First-principles data

At the r²SCAN+rVV10 level, a surface Ir atom (bonded to 9 Ir, and to O of the adsorbate; 0.1 Å above the adsorbate-free surface's top heavy atom; one of 3 alike) beside reacted N2O (split into N2 (on Ir) and O (on Ir)) on uncovered (111) face of iridium (coverage 0.98 per nm²) (remark: other products may be lower) shows a shortest bond length Ir-Ir of 2.67 Å, a longest bond length Ir-Ir of 2.80 Å and a bond length Ir-O (to the adsorbate) of 2.04 Å.